When Hf2Zr2Al2Si [Cmmm, orthorhombic] is calculated with r2SCAN meta-GGA, the volume is 18.7 Å³ per atom. We ran r²SCAN+U on Rb7Fe2F11 [C2/c, monoclinic] and found that its energy of formation is -2.83 eV per atom.